DFT results

## aqueous half-reaction [Ir(OH)6]²⁻ + e⁻ ⇌ [Ir(OH)6]³⁻
ωB97M-V/C-PCM//B3LYP-D4 with no outer waters and a literature proton hydration energy results
remark: the same calculation in ωB97M-V/SMD missed its lab check
standard electrode potential vs SHE: -1.24 V

## aqueous half-reaction [MnCl(H2O)5]²⁺ + e⁻ ⇌ [MnCl(H2O)5]⁺
ωB97M-V/SMD//B3LYP-D4 with no outer waters and a literature proton hydration energy results
remark: this method missed its lab check; the method's mean absolute error on like measurements is 0.49 V
standard electrode potential vs SHE: 2.16 V

## the aqueous half-reaction [Cu(SO3)(H2O)3] + e⁻ ⇌ [Cu(SO3)(H2O)2]⁻ + H2O, ligand, in any protonation state: sulfite
ωB97M-V/SMD//B3LYP-D4 with 12 explicit outer waters results
remark: the method's mean absolute error on like measurements is 0.19 V
standard electrode potential vs SHE: 0.16 V

## 2-electron reduction of [Pt(OH)₃(H₂O)₃]⁺ to [Pt(OH)₃(H₂O)]⁻ and 2 H₂O in aqueous solution
PBE0-D3(BJ)/SMD//B3LYP-D4 with 12 explicit outer waters results
remark: the method's mean absolute error on like measurements is 0.19 V
standard electrode potential vs SHE: 0.60 V

## the aqueous half-reaction [Cu(C3H6NO2)(H2O)4]⁺ + e⁻ ⇌ [Cu(C3H6NO2)(H2O)] + 3 H2O, ligand, in any protonation state: L-alaninate
PBE0-D3(BJ)/SMD//B3LYP-D4 with no outer waters and a literature proton hydration energy results
remark: the same calculation in ωB97M-V/SMD missed its lab check; the method's mean absolute error on like measurements is 0.38 V
standard electrode potential vs SHE: 0.13 V

## aqueous half-reaction [MoO2F(OH)(H2O)2] + e⁻ ⇌ [MoOF(OH)3]⁻ + H2O
PBE0-D3(BJ)/SMD//B3LYP-D4 with no outer waters and a literature proton hydration energy results
remark: the same calculation in ωB97M-V/SMD missed its lab check; the method's mean absolute error on like measurements is 0.38 V
standard electrode potential vs SHE: 0.04 V

## the aqueous half-reaction [Ru(OH)2(H2O)4]⁺ + e⁻ ⇌ [Ru(OH)2(H2O)4]
ωB97M-V/SMD//B3LYP-D4 with no outer waters and a literature proton hydration energy results
remark: this method missed its lab check; the method's mean absolute error on like measurements is 0.49 V
standard electrode potential vs SHE: -0.65 V

## aqueous half-reaction [VOF3(H2O)2] + e⁻ ⇌ [VOF3(H2O)]⁻ + H2O
LC-ωPBE-D3(BJ)/SMD//B3LYP-D4 with no outer waters and a literature proton hydration energy results
remark: the same calculation in ωB97M-V/SMD missed its lab check; the method's mean absolute error on like measurements is 0.44 V
standard electrode potential vs SHE: 1.15 V

## aqueous half-reaction [Sn(OH)2(H2O)4]²⁺ + 2 H⁺ + 2 e⁻ ⇌ [Sn(H2O)5]²⁺ + H2O
LC-ωPBE-D3(BJ)/SMD//B3LYP-D4 with no outer waters results
remark: the same calculation in ωB97M-V/SMD missed its lab check; the method's mean absolute error on like measurements is 0.44 V
standard electrode potential vs SHE: 0.39 V

## aqueous half-reaction [Cu(NH3)3(H2O)2]²⁺ + e⁻ ⇌ [Cu(NH3)3(H2O)]⁺ + H2O
r2SCAN-D4/SMD//B3LYP-D4 with 12 explicit outer waters results
remark: the method's mean absolute error on like measurements is 0.30 V
standard electrode potential vs SHE: -0.20 V

## the aqueous half-reaction [RuO2F(OH)(H2O)] + H2O + 2 H⁺ + 2 e⁻ ⇌ [RuF(OH)3(H2O)2]
ωB97M-V/SMD//B3LYP-D4 with 12 explicit outer waters results
remark: the method's mean absolute error on like measurements is 0.19 V
standard electrode potential vs SHE: 1.52 V

## aqueous half-reaction [Cu(CH3S)(H2O)4]⁺ + e⁻ ⇌ [Cu(CH3S)(H2O)2] + 2 H2O, ligand, in any protonation state: methanethiolate
PBE0-D3(BJ)/SMD//B3LYP-D4 with no outer waters and a literature proton hydration energy results
remark: the same calculation in ωB97M-V/SMD missed its lab check; the method's mean absolute error on like measurements is 0.38 V
standard electrode potential vs SHE: 0.51 V

## aqueous half-reaction [MoF3(OH)(H2O)2] + e⁻ ⇌ [MoF3(OH)(H2O)2]⁻
r2SCAN-D4/SMD//B3LYP-D4 with 12 explicit outer waters results
remark: the method's mean absolute error on like measurements is 0.30 V
standard electrode potential vs SHE: -0.26 V

## aqueous half-reaction [MoO3(OH)]⁻ + H2O + H⁺ + e⁻ ⇌ [MoO(OH)4]⁻
r2SCAN-D4/SMD//B3LYP-D4 with 12 explicit outer waters results
remark: the method's mean absolute error on like measurements is 0.30 V
standard electrode potential vs SHE: -0.42 V

## aqueous half-reaction [Cu(CH2N5)2(H2O)3] + e⁻ ⇌ [Cu(CH2N5)2]⁻ + 3 H2O, ligand, in any protonation state: 5-aminotetrazolate
r2SCAN-D4/SMD//B3LYP-D4 with no outer waters and a literature proton hydration energy results
remark: the same calculation in ωB97M-V/SMD missed its lab check; the method's mean absolute error on like measurements is 0.26 V
standard electrode potential vs SHE: 0.49 V

## the aqueous half-reaction [RuOF4(H2O)] + 2 H⁺ + 2 e⁻ ⇌ [RuF4(H2O)2]
r2SCAN-D4/SMD//B3LYP-D4 with no outer waters results
remark: the same calculation in ωB97M-V/SMD missed its lab check; the method's mean absolute error on like measurements is 0.26 V
standard electrode potential vs SHE: 1.34 V